According to SevenNet-0 (machine-learned potential), Li2CaI4 in #12 has a softest optical mode frequency at q = 0 (negative if unstable) of 27.45 cm⁻¹.